| formula | space group | system | method | remark | Einstein frequency along the stiffest axis (all other atoms fixed) [1/cm] | ν̃_E (intermediate-stiffness axis, all other atoms fixed) [1/cm] | Einstein wavenumber along the softest principal axis (all other atoms fixed) [1/cm] |
|---|---|---|---|---|---|---|---|
| 4H-silicon carbide | No. 186 | Cl_C–H_i complex, 4H polytype, charge +2, Cs symmetry, atom: the defect's H, with 1 Si as neighbours | r²SCAN | the structure may be metastable in r2SCAN | 2288 | 1372 | 1259 |